Crystal	Symmetry	Theory	Result
monoclinic Ag₂TeSe₂S	Cc	r²SCAN+rVV10	pressure coefficient of the band gap dE_g/dP -684 meV/GPa; calculated dE_g/d ln V 11.1 eV; bulk modulus (K) 16.2 GPa
monoclinic C₁₄H₁₄N₄O₄Zn	Cc	r²SCAN+rVV10	calculated smallest direct band-gap energy E_g,dir 3.49 eV
monoclinic NiN₂S₂	C2/m	r²SCAN+rVV10 shifted to the HSE06 gap	refractive index along the a axis at 589 nm 3.53; refractive index n_b at 589 nm 3.53; RI (λ = 589 nm, ⊥ ab plane) 2.89
hexagonal Hf₆CuBi₂	P6̄2m	DFT-r2SCAN	average Bader charge of Hf 0.88 e; average Bader charge of Cu -1.94 e; average Bader charge of Bi -1.68 e
tetragonal CuCrAsO₆	P4₂nm	r²SCAN+U	electron DOS effective mass 1.9 m_e; CB effective density of states at 300 K 6.5e+19 cm⁻³; spacing of the two lowest conduction bands in the spin channel of the CBM 0.00 eV; energy separation to the opposite-spin conduction band minimum 2.05 eV; valence-band hole effective mass 3.2 m_e; valence-band density-of-states effective mass 5.8 m_e
tetragonal SmIr₄B₄	P4₂/n	DFT-r2SCAN	single-crystal elastic constant C16 33.0 GPa
ZrFe4Cu	F-43m	DFT-r2SCAN	mean Bader basin volume V_Bader of Zr 13.6 Å3; mean Bader basin volume V_Bader of Fe 13.4 Å3; mean Bader basin volume V_Bader of Cu 14.5 Å3
orthorhombic SrCuScTe₃	Cmcm	r²SCAN+rVV10	energy separation ΔE to the next valence band 0.02 eV
ScHfCoRh	F-43m	r²SCAN + spin-orbit coupling	spin-only magnetisation 0.18 T
orthorhombic NdAgAs₂	Pnma	DFT-r2SCAN	imaginary part of the dielectric constant due to interband transitions at 0.5 eV 10; imaginary part of the dielectric constant due to interband transitions at 0.75 eV 11; imaginary part of the dielectric constant due to interband transitions at 1 eV 11; imaginary part of the dielectric constant due to interband transitions at 1.25 eV 15; imaginary part of the dielectric constant due to interband transitions at 1.5 eV 18; imaginary part of the dielectric constant due to interband transitions at 2 eV 17
monoclinic RbP₂IO₈	C2/m	r²SCAN shifted to the HSE06 gap	photon energy at which the direct absorption coefficient reaches 1 μm⁻¹ 3.95 eV; calculated blueshift of the absorption onset from the bandgap 0.26 eV; photon energy at which the direct absorption coefficient reaches 10 μm⁻¹ 3.95 eV; direct optical absorption coefficient α at λ = 589 nm 0.00 per μm; limiting efficiency of a 0.5-micrometre-thick solar cell based on the direct absorption spectrum 0.0 %
perovskite CaRhO₃	Pnma	DFT-r2SCAN	volume per atom 11.3 Å³/atom